Computed values

Q: What does one-shot HSE06 on r2SCAN+rVV10 orbitals and geometries give for a free-standing Hf0.5Zr0.5O2 slab (parent phase: polar orthorhombic Pca21, orientation: (111), cation layers: 3) (c-axis polarization, alternating hafnium and zirconium planes, uptake of 1 OH⁻ per 45 Å² on the positive face and as many H⁺ on the negative face) (remark: not checked against measurements)?
A: The specific surface energy (mean of both faces, relative to the crystal and free H2O at 0 K) is 0.95 J m⁻², the total energy referenced to the bulk monoclinic (P21/c) crystal and isolated H2O molecules at T = 0 K is 514.6 meV per cation, the E_rel of the parent crystal (reference: bulk monoclinic P21/c) is 66.1 meV per cation and the adsorption energy ΔE_ads of H2O on the bare slab, normalized per pair of surface charges added (negative if stabilizing) is -1.628 eV.

Task: estimate the LDA on r2SCAN+rVV10 geometries result for a free-standing (100) film of 4 cation layers cut from non-polar orthorhombic (Pbcn) HfO2 (indexed on a 4.9 × 5.7 × 5.2 Å cell, bare) (remark: not checked against measurements).
Answer: specific surface energy (mean of both faces) 2.12 J m⁻², energy measured from that of the bulk P21/c monoclinic structure 1169.0 meV per cation, E_rel of the parent crystal (reference: bulk monoclinic P21/c) 184.9 meV per cation and magnitude of the vacuum-level step across the film 0.00 eV

Q: What does LDA on r2SCAN+rVV10 geometries give for a free-standing (100) slab of tetragonal (P42/nmc) ZrO2 with 8 cation layers (ε∥ = +1.5% (biaxial), both faces clean, (hkl) in the 3.6 × 3.6 × 5.2 Å setting) (remark: not checked against measurements; it may have no barrier to the lower form; only metastable)?
A: The specific surface energy (mean of both faces, relative to the equally strained crystal) is 1.85 J m⁻², the energy relative to the unstrained bulk monoclinic (P21/c) phase is 650.4 meV per cation and the magnitude of the vacuum-level step across the film is 0.00 eV.